With GGA-PBEsol, we obtain for brannerite-type ZnV2O6 [C2/m] (-1.2% uniaxial strain along [010]) a hole conductivity effective mass (directional harmonic mean) of 1.223 mₑ, a strain-induced change in total energy of 0.737 meV atom⁻¹ and a longitudinal stress in uniaxial tension (+) or compression (−) of -1.705 GPa. With GGA-PBEsol, we obtain for NiZnO2 [Cm] (remark: not the ground state) an avg. NN distance at the Ni site (4 neighbors) of 1.928 Å. With GGA-PBEsol, we obtain for ordered In0.5Ga0.5N [Cm, monoclinic] ([001] axis strained by -4.5%, remaining dimensions unchanged) a hole conductivity effective mass (directional harmonic mean) of 0.229 mₑ, a strain-induced change in total energy of 23.53 meV atom⁻¹ and a longitudinal stress in uniaxial tension (+) or compression (−) of -12.51 GPa. Calculations on marcasite FeS2 with GGA-PBEsol yield a Debye temperature from elastic constants of 727.9 K. In the lab, FeS2 (Pa-3) shows a Debye temperature of 645 K (calorimetric, from T^3 region of heat capacity). Calculations on InGaAl2O6 [Cm, monoclinic] ([100] axis strained by +1%, remaining dimensions unchanged) with GGA-PBE yield a computed VBM–CBM gap of 2.22 eV. Calculations on Ta6C5 [C2/m, monoclinic] with PET-OMat-S (machine-learned potential) yield a compression modulus of 263 GPa. Calculations on Mn2PtGa [Pmmm] (+1% uniaxial strain along [010]) with GGA-PBEsol yield an average DOS within approximately ±0.4 eV of the Fermi level of 0.792 states/eV per atom, a highest spin moment of any atom of 3.068 Bohr magnetons, a strain-induced change in total energy of 0.558 meV atom⁻¹ and a longitudinal stress in uniaxial tension (+) or compression (−) of 1.450 GPa. Calculations on GeSi2 [P-3m1, trigonal] (-2.4% (0001) biaxial strain) with GFN1-xTB (tight binding) yield a mean atomic volume of 21.9 Å³/atom. Calculations on PdFe2 [P6_3/mmc, hexagonal] with SevenNet-l3i5 (machine-learned potential) (remark: without LO-TO splitting) yield a highest Γ-point phonon frequency of 261 cm^-1. Calculations on MnSeO4 [Cmcm, orthorhombic] (ferromagnetically ordered) with LDA+U yield a magnetization M of 0.83 μB per atom. Calculations on trigonal Se [P3121] (-1% uniaxial strain along [11-20]) with r2SCAN+D3(BJ) yield a lattice constant c of 5.028 Å, a ρ of 4.877 g cm⁻³, a mean NN distance of 2.384 Å, a shortest Se nearest-neighbour distance of 2.384 Å, a longest Se–neighbour distance in the first coordination sphere of 2.385 Å and a ⟨ε⊥⟩ of 0.287 %. In the lab, unstrained Se (metallic, P3121) shows a density of 4.79 g/cm³ (298 K). In the lab, unstrained Se (γ, P3121) shows a = 4.36, c = 4.96 Å. Calculations on HfO2 [P3_121, trigonal] (+3% shear deformation between [11-20] and [1-100]) with GGA-PBEsol yield a mean NN distance of 1.935 Å, a shortest O nearest-neighbour distance of 1.932 Å and a longest O–neighbour distance in the first coordination sphere of 1.940 Å. Calculations on RhCo4Ni [Cm, monoclinic] (+3% biaxial (001) strain at constant perpendicular cell length) with GGA-PBE (remark: doubtful) yield a strain-induced change in total energy of 27.61 meV atom⁻¹. With GGA-PBEsol, we obtain for LuTa3O9 [P2_1/m, monoclinic] a mean atomic volume of 12.1 Å³/atom. Calculations on Ru3NiSi8 [Cmmm] with PW91 yield an average DOS within approximately ±0.4 eV of the Fermi level of 0.482 states/eV per atom. With GGA-PBEsol, we obtain for Ni3Ag2CuSn2 [Pm] a unit-cell parameter a of 5.328 Å, a b lattice parameter of 4.291 Å, a lattice constant c of 5.400 Å, a ρ of 9.937 g cm⁻³, a mean NN distance of 2.573 Å and a conventional unit-cell parameter β of 110.3 °.